r2SCAN meta-GGA predicts that amorphous Si26Se50S24 (remark: a learned potential made the glass) has a total dielectric constant (electronic + ionic) of 5.65.

r2SCAN meta-GGA predicts that amorphous B45N45H10 (2.559 g/cc) (remark: a learned potential made the glass) has a total dielectric constant (electronic + ionic) of 7.28.